First-principles data

1. (010)-oriented monoclinic S1 Se2 Zn3 surface [Cc], 5.9 Å thick: r2SCAN E_vac − E_CBM 3.44 eV
2. (101)-oriented tetragonal Be1 Cu2 I4 surface [I-42m], 10.5 Å thick: r2SCAN E_vac − E_CBM 2.33 eV
3. (010)-oriented orthorhombic In2 N3 Sc1 surface [Immm], 11.6 Å thick: r2SCAN E_vac − E_CBM 3.20 eV
4. monoclinic Hf2 S2 Se4 Zr1 [C2/m], isolated sheet, 2L: LDA E_vac − E_CBM 5.40 eV
5. (010)-oriented monoclinic Al1 As5 B1 Ga3 surface [Cm], 5.8 Å thick: HSE06 E_vac − E_CBM 4.83 eV
6. Na2ZnSiSe4 [I-4], (100) surface, 13.3 Å film: LDA E_vac − E_CBM 3.66 eV
7. Rb2MnI6 [Fm-3m], (111) surface, 12.8 Å film: HSE06 E_vac − E_CBM 5.85 eV
8. (11-20)-oriented trigonal Ge1 In2 S1 Te2 surface [P3m1], 4.1 Å thick: PBEsol E_vac − E_CBM 4.31 eV